Calculated properties

Boltzmann equation in r2SCAN+U gives langbeinite-type Rb2Ni2(SO4)3 (temperature: 300) a ratio of the best direction's lattice thermal conductivity to the worst's at 300 K by the Boltzmann equation in r2SCAN+U of 1.00, a mean width of the phonons, as a share of their frequency, in r2SCAN+U at 300 K of 4.5 % and a share of the lattice thermal conductivity that is tunnelling between modes in r2SCAN+U at 300 K of 40 %.
Boltzmann equation in r2SCAN+U predicts that CuNb2O6 [Pbcn] (remark: without scattering by spins) has a ratio of the best direction's lattice thermal conductivity to the worst's at 300 K by the Boltzmann equation in r2SCAN+U of 1.53, a lattice thermal conductivity in r2SCAN+U at 300 K in the worst direction of 3.40 W/(m K) and a mean lattice thermal conductivity at 300 K by the Boltzmann equation in r2SCAN+U of 4.47 W/(m K).
Boltzmann equation in r2SCAN+U predicts that V2WO6 [P42/mnm] (remark: without scattering by spins) has a ratio of the best direction's lattice thermal conductivity to the worst's at 300 K by the Boltzmann equation in r2SCAN+U of 1.41, a lattice thermal conductivity in its worst direction at 300 K by the Boltzmann equation in r2SCAN+U of 8.16 W/(m K) and a mean lattice thermal conductivity in r2SCAN+U at 300 K of 10.41 W/(m K).
Boltzmann equation in r2SCAN+U predicts that Mo2O3 [R-3c] (remark: without scattering by spins) has a ratio of the best direction's lattice thermal conductivity to the worst's at 300 K by the Boltzmann equation in r2SCAN+U of 1.66, a lattice thermal conductivity in its worst direction at 300 K by the Boltzmann equation in r2SCAN+U of 23.68 W/(m K) and a mean lattice thermal conductivity in r2SCAN+U at 300 K of 28.88 W/(m K).
Boltzmann equation in r2SCAN+U predicts that MnTi2GeO6 [R3] (remark: without scattering by spins) has a ratio of the best direction's lattice thermal conductivity to the worst's at 300 K by the Boltzmann equation in r2SCAN+U of 2.57, a lattice thermal conductivity in its worst direction at 300 K by the Boltzmann equation in r2SCAN+U of 0.96 W/(m K) and a mean lattice thermal conductivity in r2SCAN+U at 300 K of 2.00 W/(m K).
Boltzmann equation in r2SCAN+U gives KNaNi2O4 [P21/c] (remark: without scattering by spins) a ratio of the best direction's lattice thermal conductivity to the worst's at 300 K by the Boltzmann equation in r2SCAN+U of 2.39, a lattice thermal conductivity in its worst direction at 300 K by the Boltzmann equation in r2SCAN+U of 4.77 W/(m K) and a mean lattice thermal conductivity in r2SCAN+U at 300 K of 8.49 W/(m K).
Boltzmann equation in r2SCAN+U gives TiTaO4 [I41md] (remark: without scattering by spins) a ratio of the best direction's lattice thermal conductivity to the worst's at 300 K by the Boltzmann equation in r2SCAN+U of 1.12, a lattice thermal conductivity in its worst direction at 300 K by the Boltzmann equation in r2SCAN+U of 9.00 W/(m K) and a mean lattice thermal conductivity at 300 K by the Boltzmann equation in r2SCAN+U of 9.74 W/(m K).